formula, symmetry, case, method, result
ordered In₀.₅Al₀.₅As₀.₅Sb₀.₅(112̄0) slab, R3m, slab thickness = 6.5 Å, HISS, calculated smallest valence-to-conduction band gap at the same k-point 1.074 eV
SrMgAu₂Ge₂(112̄0) slab, P3̄m1, slab thickness = 11.1 Å, r2SCAN+SOC, workfunction 3.91 eV